Crystal & Symmetry & Functional & K$_0$ [GPa] \\
\hline
AlGaIn₂As₂P₂ & Pmm2 & PET-OMat-S (machine-learned potential) & 61 \\
Mo$_3$S$_4$Se$_2$ & Cm & PET-MAD-S 1.6+D3(BJ) (machine-learned potential) & 46 \\
Pb3SnSeTe3 & P4/mmm & PBE & 40 \\
Nb$_3$Ti$_2$N$_5$ & P-6m2 & PET-MAD-S 1.6 (machine-learned potential) & 242 \\
Li$_5$NaCl$_4$Br$_2$ & C2/m & PET-MAD-S 1.6 (machine-learned potential) & 30 \\
Pb4CdS4Se & Cm & PET-MAD-S 1.6 (machine-learned potential) & 52 \\
In$_3$NbN$_4$ & Pm-3m & PBEsol & 195 \\
Al2InGaSb4 & P-42m & PET-OMat-S (machine-learned potential) & 46 \\
AlGa5As6 & Cm & PBE & 64 \\
GaInSe$_2$ & R3m & PBE+D3(BJ) & 29 \\
Zr$_3$HfPb$_4$S$_{12}$ & Pm & PET-OMAD-S+D3(BJ) (machine-learned potential) & 41 \\
Al$_4$PAs$_2$Sb & R3m & SevenNet-0 (machine-learned potential) & 65 \\